Computed values

rev-vdW-DF2//r2SCAN+rVV10 gives the etch step (*Si)3SiH + HBr(g) → (*Si)2SiHBr + *SiH (HBr breaking the Si-Si back bond) on Si(111):H with one H per top Si (simulation cell with a 1.15 nm² cross-section parallel to the surface) (remark: not checked against measurements) an adsorption energy before reaction (negative if bound) of -0.14 eV and a reaction energy (from the separated reactants to the product) of 0.00 eV.

ωB97M-V//r2SCAN+rVV10 predicts that the ligand transfer O* + TiF4 → O-TiF3* + F*, which hands F to a top In atom (originally bonded to 5 O) on clean (111) surface of bixbyite In2O3 (simulation cell with a 1.78 nm² cross-section parallel to the surface) (remark: not checked against measurements) has an adsorption energy before reaction (negative if bound) of -1.94 eV.

rev-vdW-DF2//r2SCAN+rVV10 predicts that the reaction Si2H6(g) → SiH3* + SiH3* (dissociative adsorption) at the two atoms of one dimer (bare Si and bare Si) on Si0.5Ge0.5(001) 2×1 surface with spectator H adatoms away from the reaction site (cell cross-section 2.46 nm² parallel to the surface) (remark: not checked against measurements; one random arrangement of the alloy) has an adsorption energy before reaction (negative if bound) of -0.44 eV and a reaction energy (from the separated reactants to the product) of -2.40 eV.

rev-vdW-DF2//r2SCAN+rVV10 predicts that the reaction O-H* + Si(nPr)(OMe)3 → O-Si(OMe)3* + C3H8 (first ligand exchange) on amorphous SiO2 with 4.1 OH per nm² (1.45 nm² cell) (remark: not checked against measurements; one patch of a glass that a learned potential made) has an adsorption energy before reaction (negative if bound) of -1.35 eV, a reaction energy (from the separated reactants to the separated products) of -1.96 eV, a reaction energy (from the separated reactants to the separated products, at the best site found) of -2.03 eV, a reaction energy (from the separated reactants to the adsorbed products, before desorption) of -2.32 eV and a desorption energy of the gaseous product of 0.36 eV.

r2SCAN+rVV10 predicts that the reaction O-H* + SiMe3(NMe2) → O-SiMe3* + HNMe2 (first ligand exchange) on hydroxylated wurtzite ZnO(0001) surface with a bridging OH density of 5.6 nm⁻² (cell cross-section 1.08 nm² parallel to the surface) (remark: not checked against measurements; a more strongly bound state lies off this path; the polar slab has an unscreened field) has an adsorption energy before reaction (negative if bound) of -0.80 eV.

rev-vdW-DF2//r2SCAN+rVV10 predicts that the reaction N-H* + Ta(NMe2)5 → N-Ta(NMe2)4* + HNMe2 (first ligand exchange) on β-Si3N4 (0001) surface with NH2 and NH densities of 6.0 and 6.0 nm⁻², respectively (cell cross-section 1.50 nm² parallel to the surface) (remark: not checked against measurements) has an adsorption energy before reaction (negative if bound) of -0.59 eV, a reaction energy (from the separated reactants to the separated products) of -0.08 eV and a reaction energy (from the separated reactants to the adsorbed products, before desorption) of 0.61 eV.

RPBE//r2SCAN+rVV10 predicts that the reaction SiH2Cl2(g) + H* → SiH2Cl* + HCl(g) (exchange with a surface group; the two bonds swap partners) at a surface Si atom on hydrogen-covered 4H-SiC(0001) (cell cross-section 0.98 nm² parallel to the surface) (remark: not checked against measurements) has an adsorption energy before reaction (negative if bound) of 0.10 eV, a reaction energy (from the separated reactants to the separated products) of 1.42 eV, a reaction energy (from the separated reactants to the adsorbed products, before desorption) of 1.44 eV and a desorption energy of the gaseous product of -0.02 eV.

r2SCAN+rVV10 gives the reaction O-H* + CoCp2 → O-Co(C5H5)* + CpH (first ligand exchange) on hydroxylated alpha-Al2O3 (0001) surface with 15.3 bridging OH groups per square nanometre (cell cross-section 1.37 nm² parallel to the surface) (remark: not checked against measurements) an adsorption energy before reaction (negative if bound) of -0.77 eV and a reaction energy (from the separated reactants to the adsorbed products, before desorption) of 1.10 eV.

RPBE//r2SCAN+rVV10 gives the reaction AsH3(g) → AsH2* + H* (dissociative adsorption) at the two atoms of one dimer (bare Ge and bare Ge) on otherwise chlorine-terminated Ge(001) 2x1 surface (cell cross-section 2.56 nm² parallel to the surface) (remark: not checked against measurements) an adsorption energy before reaction (negative if bound) of -0.55 eV and a reaction energy (from the separated reactants to the product) of -1.06 eV.

r2SCAN+rVV10 gives the reaction NH3(g) + H* → NH2* + H2(g) (exchange with a surface group; the molecule's H atom bonds to the surface group's H atom, and the rest of the molecule stays on the surface) at a surface Ga atom on otherwise clean (10-10)-oriented GaN surface (cell cross-section 1.32 nm² parallel to the surface) (remark: not checked against measurements) an adsorption energy before reaction (negative if bound) of -1.73 eV, a reaction energy (from the separated reactants to the separated products) of -0.26 eV, a reaction energy (from the separated reactants to the adsorbed products, before desorption) of -0.41 eV and a desorption energy of the gaseous product of 0.15 eV.